DFT results

HSE06 run on orthorhombic AgInSe2, (010)-oriented surface, 17.1 Å thick finished: conduction band minimum below the vacuum level = 4.6 eV
LAK run on tetragonal TaNbCo4Al2 (space group P4/mmm) finished: magnetization M = 0.5 Bohr magnetons per atom
r2SCAN run on tetragonal V2NbTa2C5 (space group I4/mmm), (110)-oriented surface, 4.3 Å thick finished: work function Φ = 3.4 eV
SOGGA11 run on trigonal AuAg8In3 (space group P3m1) (remark: doubtful) finished: electronic density of states near the Fermi level (within about 0.4 eV) = 0.250 states/eV per atom